Formula	Case	Theory	Remark	Relative energy vs. the P$\bar{3}$c1 ordering with 50% heteroatomic pairs [meV/atom]
corundum-type Mg$_{4}$Ta$_{2}$O$_{9}$	P$\bar{3}$c1 ordered phase, 67% dissimilar pairs	DFT-LDA	doubtful: it includes the strain energy of another functional's geometry	63.56